Calculated properties

Sc3Sr3Sb4 (P2/m, no. 10) by r²SCAN → largest atom-resolved magnetic moment 0.50 μ_B, saturation magnetic polarisation J_s 0.01 T, abs((N_↑ − N_↓)/(N_↑ + N_↓)) at E_F 15 %, energy of the lowest non-ferromagnetic order relative to the ferromagnetic state -39 meV per magnetic atom
MnAs2O6 (P-31m, no. 162) by HSE06 → calculated electronic band gap 3.65 eV
K2Fe3O4 (Ibam), start: HSE06 by G₀W₀@HSE06 → G0W0 quasiparticle band gap with an HSE06 starting point 1.79 eV, spin-conserving E_g^dir (G0W0/HSE06) 1.84 eV, CBM exchange splitting (G0W0, HSE06 starting point) 0.00 eV, splitting between majority- and minority-spin valence band edges in HSE06-based G0W0 0.00 eV
AlCoNa2O4 (P2/m, no. 10) by r2SCANh → calculated electronic band gap 3.43 eV
Mg2TeSe (Pna2_1, no. 33) by HSE06 → net magnetization 0.00 μB per atom
Ca5P3 (C2/m) by r2SCANh (remark: the magnetic order is undecided) → largest atom-resolved magnetic moment 0.06 μ_B, saturation magnetic polarisation J_s 0.06 T
Ir5Ta2Si (P-62m, no. 189) by r²SCAN → ΔH_f -0.72 eV per atom
AlSbO3 (P4/nmm, no. 129) by r2SCAN+rVV10 → ΔH_f -2.27 eV per atom
RaTl2GeTe4 (P2_1/c, no. 14), (10-1) surface by r²SCAN → ionization energy 5.16 eV
GaGe2Sb (I-42d) by r2SCAN+rVV10 → ΔH_f 0.01 eV per atom
AlHTe (P3m1) by r2SCAN+rVV10 → average volume per atom 20.7 Å³ per atom
NiZn3Te5 (P3, no. 143) by r2SCAN+rVV10 → net magnetization 0.00 μB per atom
NiZr2O5 (P-1) by r2SCAN+U → calculated electronic band gap 2.89 eV
PdAgGa2 (P21/m) by r²SCAN → calculated density 8.86 g/cm³, energy relative to competing phases 51 meV per atom, energy of cohesion 3.46 eV per atom, Fermi-level density of states 0.25 per eV per atom
indium monobismuthide (Pnma, no. 62) by r2SCAN+rVV10 → calculated density 8.42 g/cm³, energy of cohesion 2.59 eV per atom, Fermi-level density of states 0.114 per eV per atom
ScNiCaO4 (P2_1/c, no. 14) by r2SCAN+U → average volume per atom 10.8 Å³ per atom
CoRuO5B (P-1, no. 2) by r2SCAN+U → ΔH_f -1.67 eV per atom
ReB (Cmcm) by r²SCAN → net magnetization 0.00 μB per atom
RuAg4O5 (P-1, no. 2) by r²SCAN → calculated density 6.97 g/cm³, energy relative to competing phases 19 meV per atom, energy of cohesion 3.66 eV per atom
Ti3BO (Pnma) by r²SCAN (remark: the magnetic order is undecided) → largest atom-resolved magnetic moment 0.14 μ_B, saturation magnetic polarisation J_s 0.10 T, abs((N_↑ − N_↓)/(N_↑ + N_↓)) at E_F 23 %, energy of the lowest non-ferromagnetic order relative to the ferromagnetic state 4 meV per magnetic atom
Ti2SiS5 (C2/m, no. 12) by r2SCAN+rVV10 (remark: the magnetic order is undecided) → net magnetization 0.06 μB per atom
InSbO3 (P2_1/c, no. 14) by r2SCAN+rVV10 → ΔH_f -1.59 eV per atom
ScW7 (P4/mmm) by r²SCAN → ΔH_f 0.11 eV per atom
ZnCu4S3 (C2, no. 5) by r2SCANh → ΔH_f -0.41 eV per atom